First-principles data

1. PtPd5Ge8 [#10]: MACE-MPA-0 (machine-learned potential) heat of formation -0.31 eV/atom
2. NiTaSi [#62]: SevenNet-l3i5 (machine-learned potential) heat of formation -0.70 eV/atom
3. Fe2W3MnB4 [#38]: TM (remark: doubtful: it includes the strain energy of another functional's geometry) heat of formation -0.45 eV/atom
4. Cr4TaSc [#216]: LDA heat of formation -0.03 eV/atom
5. Zn6AuAgIr [#8]: r2SCAN heat of formation -0.19 eV/atom
6. Sc2Rh6B [Fm-3m]: r2SCAN heat of formation -0.82 eV/atom
7. Ag4AlGaB2S8 [C2]: TM (remark: doubtful: it includes the strain energy of another functional's geometry) heat of formation -0.43 eV/atom
8. Zn3LaSi [#107]: HSE06 (remark: doubtful: it includes the strain energy of another functional's geometry) heat of formation -0.49 eV/atom
9. Ag2CdGeSTe3 [Ama2]: MS1 (remark: doubtful: it includes the strain energy of another functional's geometry) heat of formation -0.18 eV/atom
10. PbGe2F6 [#12]: HSE06 (remark: doubtful: it includes the strain energy of another functional's geometry) heat of formation -2.22 eV/atom
11. AlPd4YMg2 [#166]: r2SCAN heat of formation -0.80 eV/atom
12. Sn2CdBeAs4 [#121]: r2SCAN heat of formation -0.22 eV/atom